| Compound | Space group | System | Method | Result |
|---|---|---|---|---|
| Mo3V | Cmcm, #63 | - | AM05 | density of states within about 0.2 eV of the Fermi level 0.555 states/eV per atom |
| AgAu | P-6m2, #187 | - | WC | density of states within about 0.2 eV of the Fermi level 0.245 states/eV per atom; mean Fermi velocity 11.94 10⁵ m/s |
| AlRuW2 | Cmmm, #65 | - | SOGGA11 | density of states within about 0.2 eV of the Fermi level 0.814 states/eV per atom |
| Au2BaGa2 | I4/mmm, #139 | +2.25% strain along the [001] axis, no transverse cell relaxation | HSE | density of states within about 0.2 eV of the Fermi level 0.459 states/eV per atom; energy relative to the unstrained cell 2.163 meV/atom; uniaxial stress, positive in tension 1.343 GPa |
| GeHf2 | I4/mcm, #140 | - | MN15-L | density of states within about 0.2 eV of the Fermi level 0.339 states/eV per atom |
| BiSbZr2 | R3m, #160 | uniaxial strain ∥ [0001]: -2.25% | HSE | density of states within about 0.2 eV of the Fermi level 0.184 states/eV per atom; mean Fermi velocity 3.261 10⁵ m/s; energy relative to the unstrained cell 3.122 meV/atom; uniaxial stress, positive in tension -1.723 GPa |
| AuIrPtTi | Pmmm, #47 | constrained to the TiIrPtNi lattice | LAK | density of states within about 0.2 eV of the Fermi level 0.299 states/eV per atom; mean Fermi velocity 3.559 10⁵ m/s |
| ZrHfRu2 | Fm-3m | - | r²SCAN | density of states within about 0.2 eV of the Fermi level 0.187 states/eV per atom; mean Fermi velocity 4.615 10⁵ m/s; Drude plasma energy (mean over directions) 4.103 eV; resistivity times mean free path, ρλ (mean over directions) 22.10 10⁻¹⁶ Ω m² |